compound	case	functional	remark	result
methylated amorphous SiO2 (a model of SiOCH), with 2.8 Si-CH3 and 1.4 OH per nm²	MoOCl4 adsorbed, 1.45 nm² cell	transition-state theory on rev-vdW-DF2//r2SCAN+rVV10	not checked against measurements; one patch of a glass that a learned potential made; the slab may have a lower form	Arrhenius parameter Ea of molecular desorption at 250 °C 0.55 eV; 150 °C rate constant for desorption as the intact molecule, as log10(k/s⁻¹) 10.9; 250 °C rate constant for desorption as the intact molecule, as log10(k/s⁻¹) 12.2; 350 °C rate constant for desorption as the intact molecule, as log10(k/s⁻¹) 13.0
a-Si3N4 with an areal density of 4.3 per nm² for NH2 and 4.3 per nm² for NH	WF6 adsorbed on a full inhibitor layer of acetic acid (bound by AcOH + NH2* → C2H3O2* + NH3; 4.3 per nm²), less one molecule per cell,, 1.16 nm² surface unit cell	transition-state theory on HSE06-D3(BJ)//r2SCAN+rVV10	not checked against measurements; one patch of a glass that a learned potential made; the slab has a lower form; with estimated vibrations	Arrhenius parameter Ea of molecular desorption at 400 °C 0.65 eV; 250 °C rate constant for desorption as the intact molecule, as log10(k/s⁻¹) 10.9; 400 °C rate constant for desorption as the intact molecule, as log10(k/s⁻¹) 12.3; 550 °C rate constant for desorption as the intact molecule, as log10(k/s⁻¹) 13.2
pristine Ru(0001)	RuO4 adsorbed on a full inhibitor layer of pyridine (bound by pyridine → pyridine*; 2.5 per nm²), less one molecule per cell,, 1.57 nm² surface unit cell	transition-state theory on r2SCAN+rVV10	not checked against measurements; with estimated vibrations	Arrhenius parameter Ea of molecular desorption at 250 °C 4.61 eV; log10 of the attempt frequency for molecular desorption in s⁻¹ at 250 °C 17.7; 150 °C rate constant for desorption as the intact molecule, as log10(k/s⁻¹) -37.3; 250 °C rate constant for desorption as the intact molecule, as log10(k/s⁻¹) -26.7; 350 °C rate constant for desorption as the intact molecule, as log10(k/s⁻¹) -19.6
a-Ta2O5 (4.7 OH/nm²)	acetic acid adsorbed, 1.27 nm² surface unit cell	transition-state theory on rev-vdW-DF2//r2SCAN+rVV10	not checked against measurements; one patch of a glass that a learned potential made; the slab has a lower form	Arrhenius parameter Ea of molecular desorption at 250 °C 1.37 eV; 150 °C rate constant for desorption as the intact molecule, as log10(k/s⁻¹) 1.8; 250 °C rate constant for desorption as the intact molecule, as log10(k/s⁻¹) 5.0; 350 °C rate constant for desorption as the intact molecule, as log10(k/s⁻¹) 7.1; 450 °C rate constant for desorption as the intact molecule, as log10(k/s⁻¹) 8.6
pristine W(110)	tetrakis(dimethylamido)hafnium adsorbed on a full inhibitor layer of butyl(dimethylamino)dimethylsilane (bound by SiMe2(nBu)(NMe2) → SiC8H20N* + ½ H2; 2.0 per nm²), 1.48 nm² surface unit cell	transition-state theory on r2SCAN+rVV10	not checked against measurements; with estimated vibrations	Arrhenius parameter Ea of molecular desorption at 250 °C 0.80 eV; log10 of the attempt frequency for molecular desorption in s⁻¹ at 250 °C 19.1; 150 °C rate constant for desorption as the intact molecule, as log10(k/s⁻¹) 9.5; 250 °C rate constant for desorption as the intact molecule, as log10(k/s⁻¹) 11.4; 350 °C rate constant for desorption as the intact molecule, as log10(k/s⁻¹) 12.6
pristine Mo(110)	MoO2Cl2 adsorbed on a full inhibitor layer of benzaldehyde (bound by benzaldehyde → C7H5O* + ½ H2; 2.0 per nm²), less one molecule per cell,, 1.54 nm² surface unit cell	transition-state theory on rev-vdW-DF2//r2SCAN+rVV10	not checked against measurements; with estimated vibrations	Arrhenius parameter Ea of molecular desorption at 400 °C 4.32 eV; 250 °C rate constant for desorption as the intact molecule, as log10(k/s⁻¹) -23.5; 400 °C rate constant for desorption as the intact molecule, as log10(k/s⁻¹) -14.2; 550 °C rate constant for desorption as the intact molecule, as log10(k/s⁻¹) -8.3
bare amorphous Al2O3 substrate	bis(ethylcyclopentadienyl)ruthenium adsorbed on a full inhibitor layer of (dimethylamino)trimethylsilane (bound by SiMe3(NMe2) → SiC4H12N* + CH3*; 0.9 per nm²), 1.11 nm² surface unit cell	transition-state theory on HSE06-D3(BJ)//r2SCAN+rVV10	not checked against measurements; one patch of a glass that a learned potential made; with estimated vibrations	Arrhenius parameter Ea of molecular desorption at 250 °C 1.28 eV; 150 °C rate constant for desorption as the intact molecule, as log10(k/s⁻¹) 3.0; 250 °C rate constant for desorption as the intact molecule, as log10(k/s⁻¹) 5.9; 350 °C rate constant for desorption as the intact molecule, as log10(k/s⁻¹) 7.9
a-HfO2 (6.7 OH/nm²)	MoCl5 adsorbed on a full inhibitor layer of butylphosphonic acid (bound by BuPO3H2 + OH* → PC4H10O3* + H2O; 3.3 per nm²), less one molecule per cell,, 1.19 nm² surface unit cell	transition-state theory on rev-vdW-DF2//r2SCAN+rVV10	not checked against measurements; one patch of a glass that a learned potential made; with estimated vibrations	Arrhenius parameter Ea of molecular desorption at 400 °C 1.12 eV; 250 °C rate constant for desorption as the intact molecule, as log10(k/s⁻¹) 8.2; 400 °C rate constant for desorption as the intact molecule, as log10(k/s⁻¹) 10.6; 550 °C rate constant for desorption as the intact molecule, as log10(k/s⁻¹) 12.2